Within HISS, V_Ga near the HfO<sub>2</sub>/GaAs(110) interface (1.1 Å into the GaAs from interface 2, the lower (110) face of GaAs against HfO2, at a site bonded to 3 As + 1 O, Fermi level at the VBM of GaAs, against α-Ga) (remark: one site in one model; includes a wider rearrangement of the stack; not converged with the cell's size; a hybrid's energy for a metal is a doubtful reference; not checked against measurements) is found to have a ΔE<sub>f</sub>, charge state -2 of 4.87 eV and a ΔE<sub>f</sub>, charge state -3 of 5.36 eV.

Within HISS, an interstitial N atom (N<sub>i</sub>) in monoclinic ZrO<sub>2</sub> [#14] (spin magnetic moments of 0 and 1 μB in charge states +1 and 0, respectively, metastable in charge state +1) (remark: a lower electronic state was found; one charge is never the lowest (negative U); such values missed their lab check) is found to have a vertical optical transition energy for electron ionization at q = 0 of 5.50 eV.

a ferroelectric o-phase (Pca21) ZrO<sub>2</sub> (001) layer between two grounded O-terminated IrO<sub>2</sub> (100) contacts (8 cation planes thick, rutile IrO2 strained to fit the film, single domain, polarization counted from cubic fluorite, polarized from bottom to top, with one O moved from the film's outermost layer into the electrode at the bottom interface, one per 80 Å², neutral cell) was studied in LDA on r2SCAN+rVV10 geometries (remark: the same calculation in r2SCAN+rVV10 missed its lab check; an electrode reconstructed; the film didn't stay uniform, so its phase and any polarization are only the starting ones), where its reaction energy for oxygen transfer from the film into the electrode equals 5.62 eV.

GaP (F-43m) with Tl replacing 3.12% of the Ga atoms (7.7×10²⁰ cm⁻³) (neutral impurities periodically arranged on sites of -43m symmetry, cell dimensions from r2SCAN for the undoped crystal) was studied in r2SCAN (remark: not checked against measurements), where its average distance from Tl to its nearest neighbors equals 2.533 Å, its distance of Tl from the ideal lattice position equals 0.00 Å and its mean radius R<sub>1</sub> of the replaced atom's first coordination shell in the dopant-free host equals 2.361 Å.

Within ωB97M-V/C-PCM//B3LYP-D4, wet-etch cleavage of the Si-C bond of SiF<sub>3</sub>-CH<sub>2</sub>OH by OH⁻ in water (cluster stand-in for an as-deposited or plasma-exposed low-k film) (associative pathway, 3 additional explicit waters, etchant concentration 1 mol/L) (remark: this method missed its lab check; the change with temperature is unreliable) is found to have a lg(k/s⁻¹) per bond from Eyring theory at 80 °C and c(etchant) = 1 mol/L of -7.5.

Sb adsorbed on free-standing single-layer GaSe was studied in r2SCAN+rVV10 (remark: not checked against measurements), where its binding energy of the free neutral atom to the sheet (positive if bound) equals 0.20 eV.

Within r2SCAN, an O atom (bonded to 1 Ga and 3 Zn at 1.88 to 2.17 Å) in amorphous Ga-Zn oxide (Ga:Zn = 1:2) (defect-free, quenched sample 5) (remark: such values missed their lab check; a learned potential made the glass) is found to have a ¹⁷O NMR quadrupolar coupling parameter C_Q of 1.88 MHz and an asymmetry parameter of the nuclear quadrupole interaction of 0.85.

A Nb-for-B substitution (Nb<sub>B</sub>) in Al<sub>7</sub>BN<sub>8</sub> [#8] (atomically ordered alloy) was studied in DD-RSH-CAM (remark: less sure for a partly filled d or f shell; the carriers may be the host's own; a charge may not be stable), where its charge-state transition level (−1/0) referenced to the VBM equals 5.15 eV and its charge-state transition level (−1/0) under the CBM equals 0.75 eV.

The band of the bend of CH bonded to two C and Ru (mixed with the twist of CH2 bonded to two C; C-C stretch of CH bonded to two C and Ru; the 3rd highest in wavenumber of 6 such; 5 modes per cell) at the reacting site after the step Ru(EtCp)2 → C14H17Ru* + H* (Ru(EtCp)2 dissociates at a C-H bond of an ethyl's CH3) on Ir(111) with a (2×2) O adlayer at quarter-monolayer coverage in fcc hollows (computational cell 1.0 nm² in area) was studied in PBEsol (remark: not checked against measurements; the product may have lower forms), where its IR intensity per cell with the field normal to the surface equals 0.6 km/mol.

The C-Sc pair (C<sub>O</sub>–Sc<sub>Hf</sub>) in HfO<sub>2</sub> (hafnium oxide) [#29] (charge 0, spin 1/2, on the O site with 3 Hf at a mean 2.10 Å, about C1 symmetry, nucleus: Sc with 6 O at 2.05 to 2.31 Å and 1 C at 2.21 Å, part of the defect, 2.21 Å from the atom with the most spin) was studied in PBEsol on HSE06 geometries (remark: not checked against measurements; this charge is never the stable one; the electron may be partly the host's own), where its ⁴⁵Sc quadrupolar coupling constant C<sub>Q</sub> equals 24.8 MHz.

Within LDA on r2SCAN+rVV10 geometries, a free-standing (100) film of 6 cation layers cut from polar orthorhombic (Pca21) ZrO2 (polar axis c, 1×2 cell, bare, doped with 1 La for Zr and 1 F for O per 51 Å² cell, dopants in the outermost cation layer) (remark: not checked against measurements; the doped film is only metastable) is found to have a lanthanum dissolution energy (hexagonal La<sub>2</sub>O<sub>3</sub> + HF in, monoclinic ZrO<sub>2</sub> + H<sub>2</sub>O out) of -2.524 eV per La and a dopant-induced shift in the vacuum-level step ΔE<sub>vac</sub> (dopant side minus far side) of -0.75 eV.

An O atom (bonded to 3 In at 2.08 to 2.11 Å) in a-In–Ga–Zn–O with cation ratio In:Ga:Zn = 1:1:4 (undefected host, quenched structure no. 5) was studied in HSE06 on r2SCAN geometries (remark: such values missed their lab check; a learned potential made the glass), where its ¹⁷O NMR quadrupolar coupling parameter C_Q equals 4.13 MHz.

Within HSE06-D3(BJ)//r2SCAN+rVV10, the etch step (*Ge)2GeCl2 + HF(g) → (*Ge)GeCl2F + *GeH (HF breaking the Ge-Ge back bond; once the site has reacted with 1 Cl2) on Ge(100)-(2×1), with one Cl on each dimer atom (1.28 nm² cell) (remark: includes the strain of a crowded layer; its k-points omit Γ, so the gap may be too wide) is found to have a calculated energy gap E<sub>g</sub> of the thin slab with its surface states prior to the reaction of 1.66 eV, a slab HOMO energy vs. vacuum before the reaction step of -6.68 eV, an energy of the lowest unoccupied state of the initial slab, referenced to vacuum of -5.02 eV and a calculated post-reaction thin-slab bandgap (products adsorbed, surface states included) of 1.79 eV.

Within RPBE ΔSCF on r2SCAN+rVV10 geometries, a surface Si atom (bonded to 3 Co and 3 Si, and to B of the adsorbate; level with the adsorbate-free surface's top heavy atom) beside intact adsorbed BH3 on (111)-oriented CoSi<sub>2</sub> with a bare surface ending in the atomic planes Si, Co, Si (θ = 0.91 nm⁻²) (remark: its lab check passed, but had no case like this) is found to have an E<sub>B</sub>(Si 2p3/2) (E<sub>F</sub> = 0, calibrated to one experimental line) of 98.69 eV and a XPS chemical shift of Si 2p3/2 from the substrate component of -0.81 eV.

Within HSE06 ΔSCF on r2SCAN+rVV10 geometries, a surface N atom (bonded to 3 Ga, and to Ga of the adsorbate; level with the adsorbate-free surface's top heavy atom) beside intact adsorbed GaMe3 on clean (10-10)-oriented GaN surface (θ = 1.01 nm⁻²) (remark: its lab check passed, but had no case like this; at best metastable, as a reacted form is lower) is found to have a N 1s core ionization energy (relative to the vacuum level of the surface with no adsorbate, calibrated using one experimental peak) of 401.63 eV and a XPS chemical shift of N 1s from the substrate component of -0.16 eV.

Within r2SCAN, an Au-for-Si substitution (Au<sub>Si</sub>) in HfSiO<sub>4</sub> [#141] is found to have a QTAIM charge of the Au atom with the defect in the +1 charge state of 1.51 e, a QTAIM charge of the Au atom with the defect in the 0 charge state of 1.34 e, a QTAIM charge of the Au atom with the defect in the -1 charge state of 1.14 e, a QTAIM charge of the Au atom with the defect in the -2 charge state of 0.86 e and a QTAIM charge of the Au atom with the defect in the -3 charge state of 0.44 e.

Within HSE06, interstitial O next to interstitial O in cubic Y2O3 [Ia-3] (charge -1, spin 1/2, about C1 symmetry, nucleus: O with 1 O at 2.22 Å and 4 Y at 2.26 to 2.39 Å, part of the defect and with the most spin) (remark: this charge is never the stable one) is found to have an integrated p spin density inside the atomic PAW sphere of 0.479 electrons.

Within r2SCAN, oxygen-deficient, aluminum-doped ZrO<sub>2</sub> in the polar Pca21 structure (compensating vacancies on 1.56% of O sites, dopants on 6.25% of cation sites and filling adjacent cation layers one by one along the c axis) (polarization flipped uniformly in a stress-free Zr<sub>30</sub>Al<sub>2</sub>O<sub>63</sub> cell, polar layers and nonpolar spacers trading roles) (remark: the same calculation in r2SCAN+rVV10 missed its lab check; real films switch at far lower fields) is found to have an intrinsic coercive field from the maximum slope of the switching path, forward of 7.3 MV/cm and a backward intrinsic coercive field (maximum-slope estimate from the switching path) of 3.0 MV/cm.

Within HSE06, N on O's site next to interstitial Cu in α-Al2O3 [R-3c] (charge +2, spin 1, about C1 symmetry, nucleus: Cu with 5 O at 1.93 to 2.01 Å, 1 N at 1.94 Å and 2 Al at 2.26 to 2.28 Å, part of the defect and with the most spin) (remark: not checked against measurements) is found to have a copper-63 quadrupolar coupling constant of 68.1 MHz and a nuclear quadrupole coupling asymmetry η of 0.06.

Within rev-vdW-DF2, CH<sub>3</sub>OH on the hfac-covered Rh(211) surface (1.7 hfac nm⁻²) (1.78 nm² cell, hfac: hexafluoroacetylacetonate) (remark: this method missed its lab check on clean surfaces; the layer has a lower arrangement that the search missed; the search may have missed a lower arrangement of the layer) is found to have a binding energy to the surface (negative if bound) of -1.21 eV.

F on O's site next to N on O's site in rutile SnO2 [P42/mnm] (charge +1, spin 1/2, about C2v symmetry, nucleus: O with 3 Sn at 2.05 to 2.07 Å, 3.43 Å from the atom with the most spin, mean of 2 alike) was studied in r2SCAN on HSE06 geometries, where its ¹⁷O quadrupole coupling constant equals 6.24 MHz and its N↑ − N↓ in the atom's Voronoi cell equals 0.004 electrons.

Within transition-state theory with Eckart tunneling on ωB97M-V//ωB97X-D3(BJ), the gas-phase ligand exchange MoH(O)2Cl + AlH3 → MoH2(O)2 + AlH2Cl (remark: not checked against measurements; in ωB97M-V at 300 °C it's limited by collisions, so only an upper bound; one step's saddle wasn't found in DFT; overstated, as the saddle lies below the reactants; the pair may be trapped as a complex) is found to have a log10 P<sub>rxn</sub> (per collision, T = 100 °C, high-pressure limit) of 0.0, a log10 P<sub>rxn</sub> (per collision, T = 200 °C, high-pressure limit) of 0.0, a log10 P<sub>rxn</sub> (per collision, T = 300 °C, high-pressure limit) of 0.0 and a log10 P<sub>rxn</sub> (per collision, T = 400 °C, high-pressure limit) of 0.0.

Within r2SCAN ΔSCF on r2SCAN+rVV10 geometries, a Cl atom (in Cl3MoO; bonded to Mo, and to Pt of the surface; one of 2 alike) of the adsorbed product of the step MoOCl4 → MoOCl3* + Cl* on bare Pt(111) (coverage 0.94 per nm²) (remark: its lab check passed, but had no case like this; the program warned about the relaxation's electronic state; the product may have lower forms) is found to have an E<sub>B</sub>(Cl 2p3/2) (E<sub>F</sub> = 0, calibrated to one experimental line) of 198.06 eV.

The etch step (*N)Si(OH)3 + H2O(g) + H2O(g) → *NH + H2O(g) + Si(OH)4(g) (H2O breaking the last Si-N back bond, with a second H2O as the proton's relay; once the site has reacted with 2 H2O) on amorphous Si3N4 with 4.3 NH2 and 4.3 NH per nm² (at the Si that starts bonded to O at 1.63, O at 1.64, O at 1.64 and N at 1.71 Å, whose 1.71 Å bond breaks, 1.16 nm² cell) was studied in r2SCAN+rVV10 (remark: one patch of a glass that a learned potential made; one site of one small amorphous model; the surface is metastable, as it has a lower form), where its TS Hirshfeld charge (reacting Si atom) equals 0.51 e.

the aqueous oxidation of the Si-Ge bond of SiH2(GeH3)-GeH3 (a cluster model of SiGe) by HO2⁻ (6 further explicit waters, etchant at 1 mol/L, multistep oxidation) was studied in r2SCAN-D4/SMD//B3LYP-D4 (remark: this method missed its lab check; ωB97M-V's barriers for Ge and SiGe are far above those from measured etch rates), where its Gibbs free energy barrier at 25 °C (largest rise from the reactants or any preceding minimum) equals 41.0 kJ mol⁻¹ and its lg(k/s⁻¹) per bond from Eyring theory at 25 °C and c(etchant) = 1 mol/L equals 5.6.

Within r2SCAN, cleavage through a sheet of V on Mo sites in the (001) plane of MoSi2 [I4/mmm] (C11b structure, 2.44 V per nm² or 1 per 4 primitive cells of the plane, neutral cell, cut between atomic planes 1.33 Å apart, with Si outermost on both sides, with V in the crystal before cleaving) is found to have a q<sub>Bader</sub>(V) of 0.82 e, a d<sub>min</sub>(V-Si) of 2.579 Å and an out-of-plane expansion at the sheet of -0.01 Å.

Within PBEsol, diffusion of the pair of substitutional Ni and a vacancy on Ti sites in bulk C54 TiSi2 (remark: not checked against measurements) is found to have an E<sub>m</sub> of 4.05 eV.

A Zn atom (bonded to 4 O at 1.93 to 2.15 Å) in amorphous ternary oxide containing gallium and zinc in a mole ratio of 1 to 5 (undefected host, quenched structure no. 4) was studied in r2SCAN (remark: such values missed their lab check; a learned potential made the glass), where its zinc-67 quadrupolar coupling C_Q equals -20.6 MHz and its asymmetry parameter of the nuclear quadrupole interaction equals 0.51.

one O atom on free-standing graphene with one divacancy (V2) was studied in RPBE-D3(0) on r2SCAN+rVV10 geometries (remark: barely checked against measurements), where its energy released on binding the free atom at its most stable site equals 6.53 eV, its deepest-site energy with respect to half an O<sub>2</sub> molecule equals -3.64 eV and its relative stability vs an adatom on the pristine sheet at the deepest site (negative = more stable) equals -4.71 eV.

diffusion of the pair of substitutional Cl and a vacancy on Si sites along the Σ5 (210)[001] symmetric tilt grain boundary in fluorite NiSi2 was studied in r2SCAN (remark: not checked against measurements), where its E<sub>seg</sub> relative to the same defect in bulk NiSi<sub>2</sub> (negative = bound) equals -1.28 eV.

Within PBE0-D3(BJ)/SMD//B3LYP-D4, the aqueous cleavage of the Si-O bond of SiF-O at a corner of the prism Si6O9, on the edge between its two triangles, whose other corners bear H (a cluster model of SiO2) by water (helped by H3PO4) (associative pathway, 3 additional explicit waters, etchant concentration 1 mol/L) (remark: this method missed its lab check) is found to have a free energy of the pre-reaction complex with respect to the isolated reactants at 25 °C of 26.5 kJ mol⁻¹, a first transition-state free energy referenced to the reactants at infinite separation (silicon–oxygen bond formation, 25 °C) of 53.4 kJ mol⁻¹, a relative free energy ΔG of the adduct IM1 at 25 °C (separated reactants taken as zero) of 45.0 kJ mol⁻¹, a relative Gibbs energy of TS2 (hydrogen transfer, 25 °C, separated reactants as zero) of 51.8 kJ mol⁻¹, a G<sub>rel</sub> of intermediate 2 (adduct, 25 °C, reference: reactants at infinite separation) of 42.5 kJ mol⁻¹ and a ΔG‡(TS3) relative to separated reactants (Si–O scission + 2 H transfers, 25 °C) of 63.7 kJ mol⁻¹.

Within ωB97M-V/SMD//B3LYP-D4, the transition state in the aqueous cleavage of the Ti-O bond of Ti(OH)3-OTi(OH)3 (a cluster model of TiO2) by acid hydrolysis with H3O⁺ (2 further explicit waters, etchant at 1 mol/L, hydrolysis; at this point: Ti-O breaks) is found to have a bond order (Wiberg) of the Ti–O linkage to the departing fragment of 0.04, a partial charge on the central Ti from IAO population analysis of 1.55 e and a partial charge on the leaving oxygen from intrinsic atomic orbital analysis of -0.75 e.